DFT results

LiNbO3-type zinc metatitanate in R3c, no. 161 | PBEsol | volume 10 Å³/atom
Cd₇Cu in Fmmm, no. 69, in the Ag₇Cu lattice | r²SCAN | density of states within about 0.2 eV of the Fermi level 0.311 states/eV per atom
arsenic telluride in Pnma, no. 62 | r2SCAN+rVV10 (remark: doubtful) | calculated smallest direct gap 0.521 eV [experimental value: As2Te3 (C2/m): band gap = 1.0 eV (298 K)]
dinickel germanide in P6̄2m, no. 189, in the Pt₂Ge lattice | PBEsol | density of states within about 0.2 eV of the Fermi level 0.495 states/eV per atom
Sc₅Ag₄In in P4/mmm, no. 123 | vdW-DF3-opt1 | density of states within about 0.2 eV of the Fermi level 0.831 states/eV per atom
Cs₄Sn₂Cl₄IBr₃ in Amm2, no. 38 | MGGAC | hole mass (harmonic mean over directions) 0.258 m_e | median energy of the optical transitions 7.046 eV
SiGe₄C₃ in I4̄2m, no. 121, (100) biaxial strain, ε = +3% | HSEsol | calculated smallest direct gap 0.855 eV
γ-CsPbI3 in Pnma, -0.75% biaxial strain in the (001) plane | HSE06 | calculated smallest direct gap 3.321 eV
FeCoNi₄ in P2₁/m, no. 11 | r²SCAN | magnetic moment 1.3 μB/atom
TaNbMo₂ in Pmmm, no. 47, (010) biaxial strain, ε = -3% | r²SCAN (remark: without LO-TO splitting) | highest zone-center phonon 272 cm-1
HfSnO₄ in Pmn2₁, no. 31, +2% axial strain in the [001] direction | r²SCAN | calculated smallest direct gap 3.016 eV
CoCuAs in F-43m | r2SCAN+rVV10 (remark: doubtful: it includes the strain energy of another functional's geometry) | formation energy 0.1 eV/atom
B₄BiAsSb₂ in Amm2, no. 38, (001) biaxial strain, ε = +0.8% | evGW0@r2SCAN | calculated band gap 1.0 eV
CoNi₅ in P2/m, no. 10, (100) biaxial strain, ε = +1.5% | SOGGA11 | density of states within about 0.2 eV of the Fermi level 1.687 states/eV per atom | spin polarisation near the Fermi level -78.03 % | largest spin moment on one atom 1.776 μB | energy relative to the unstrained cell 3.479 meV/atom | mean in-plane stress, positive in tension 4.370 GPa
RhRu5 in Cmmm | r2SCAN+SOC | density of states within about 0.2 eV of the Fermi level 1.011 states/eV per atom
FrAgSnCl₂F₄ in C2, no. 5 | HSE06 | shortest distance from Cl to its first shell of neighbours 2.444 Å | longest distance from Cl to its first shell of neighbours 2.637 Å
strontium metatantalate in P3̄1m, no. 162 | r2SCANh | calculated smallest direct gap 5.830 eV [experimental value: SrTa2O6 (orthorhombic, Pnma): band gap = 4.4 eV]
double perovskite NaLa₂TaO₆ | revM06 | calculated band gap 7.8 eV
Ti₃SnN in Cmcm, no. 63 | HSE06 | calculated band gap 0.0 eV
Pt8Li in I4/mmm | MACE-MPA-0 (machine-learned potential) | volume 15 Å³/atom
LiGaMn2O6 in R3, no spin | PBEsol | calculated band gap 0.0 eV
RuCoAg₂Al₆ in P3m1, no. 156, (101̄0) biaxial strain, ε = -2.4% | HSE06 | density of states within about 0.2 eV of the Fermi level 0.275 states/eV per atom | energy relative to the unstrained cell 14.52 meV/atom | mean in-plane stress, positive in tension -6.194 GPa
Nb5P in Cmmm | PBEsol | density of states within about 0.2 eV of the Fermi level 0.723 states/eV per atom
TiRhCoCu in F4̄3m, no. 216 | PBEsol | density of states within about 0.2 eV of the Fermi level 1.102 states/eV per atom | mean Fermi velocity 2.006 10⁵ m/s | spin polarisation near the Fermi level -46.68 % | shear modulus (Hill average) 56.09 GPa | Young's modulus (Hill average) 154.5 GPa | elastic constant C11 237.7 GPa